DFT results

We ran r²SCAN on Pt₂Ni₃TiAl₆ (Amm2) and found that its ρ is 7.995 g/cc, its average nearest-neighbor distance is 2.523 angstrom, its unit cell dimension a is 2.844 angstrom, its b is 6.600 angstrom, its c-axis length is 17.18 angstrom and its mean distance between the titanium site and the 14 closest atoms is 2.838 angstrom. We ran GGA-PBEsol on YMn₂Ga₂ (I4/mmm) (remark: not the ground state) and found that its ρ is 6.754 g/cc, its average nearest-neighbor distance is 2.563 angstrom, its unit cell dimension a is 3.887 angstrom, its c-axis length is 11.01 angstrom and its mean distance between the gallium site and the 5 closest atoms is 2.464 angstrom. When RbTaBr₃ (P6₃/mmc) is calculated with r²SCAN, the ρ is 5.575 g/cc, the average nearest-neighbor distance is 2.869 angstrom, the unit cell dimension a is 8.117 angstrom, the c-axis length is 5.284 angstrom and the mean distance between the tantalum site and the 6 closest atoms is 2.704 angstrom. When CoCu (Pm3̄m) is calculated with GGA-PBEsol, the ρ is 9.290 g/cc, the average nearest-neighbor distance is 2.423 angstrom, the unit cell dimension a is 2.797 angstrom and the mean distance between the copper site and the 8 closest atoms is 2.423 angstrom.